Computed values

[binary-encounter-Bethe (BEB) theory on Hartree-Fock orbitals with an ωB97M-V threshold] gaseous SiCl2(NH3), name: amminedichlorosilicon (remark: this method missed its lab check): peak electron-impact total ionization cross section (TICS) = 12.8 Å²
[r²SCAN+rVV10] initially bare α-quartz SiO2(0001), closed by siloxane bridges, after replacing 0.7 O per nm² by S, 1.44 nm² cell: number of cleaved back bonds in the supercell = 0
[RPBE//rev-vdW-DF2] CH3CHOH adsorbate on Ru(0001) predosed with 1.3 cod per square nanometre, 1.59 nm² cell, cod: 1,5-cyclooctadiene (remark: the same calculation in rev-vdW-DF2 missed its lab check on clean surfaces): formation energy relative to CH4(g), H2O(g) and H2(g) = 2.72 eV
[harmonic transition-state theory on r²SCAN+rVV10//rev-vdW-DF2] splitting of surface-bound SiH2I2 into adsorbed SiH2I and one iodine adatom on the silicon-terminated (110) face of Mo3Si precovered with 14.8 fluorine atoms per square nanometer, surface cell area 1.35 nm² (remark: the same calculation in rev-vdW-DF2 missed its lab check on clean surfaces' barriers; the surface itself rearranges; the layer rearranges into a lower form than its reference; an adsorbed state may be short-lived; it may split as it lands; the layer has a lower arrangement that the search missed; counts from the reactant's rearranged layer; the top may be too high, as its layer is in a higher form than the reactant's; may include a further rebuilding of the surface; only an estimate, as no saddle converged): log10 of the rate constant of the forward reaction in s⁻¹ at 200 °C = -11.8, log10 of the rate constant of the forward reaction in s⁻¹ at 300 °C = -7.7, log10 of the rate constant of the forward reaction in s⁻¹ at 400 °C = -4.9
[DFT-HSE06] InAl3P4 (space group P-43m), Sb on In's site, an ordered alloy: emission bandwidth at room temperature for hole capture by a center of charge +1 = 0.30 eV
[HSE06 on r²SCAN geometries] a-InGaO (In:Ga = 1:1), In atom (bonded to 6 O; 3.68 Å from the defect) at an O vacancy holding one H (charge +1; as H on metal; the missing O was bonded to 1 In and 2 Ga; nearest metals Ga at 1.6 Å, In at 2.1 Å, Ga at 2.1 Å, In at 3.5 Å and Ga at 3.7 Å) (remark: such values missed their lab check, which had only other elements; a learned potential made the glass): ¹¹⁵In quadrupolar coupling constant C_Q = -214 MHz
[CCSD(T)//ωB97X-D3(BJ)] gas-phase dissociative electron attachment e⁻ + S(NMe2)2 → S(NMe2) + NMe2⁻ (remark: not checked against measurements): thermochemical threshold at 0 K = 1.60 eV
[RPBE on rescaled rev-vdW-DF2 geometries] interstitial boron just below the tungsten (100) surface, energetically most favourable site 2.15–4.3 Å into the slab, at 1.2 B atoms per square nanometre (remark: the same calculation in rev-vdW-DF2 missed its lab check on pure metals): reaction energy ΔE for BH3(g) → absorbed B + 3/2 H2(g) (ΔE < 0 exothermic) = 0.92 eV, energy with respect to surface-adsorbed B = 3.16 eV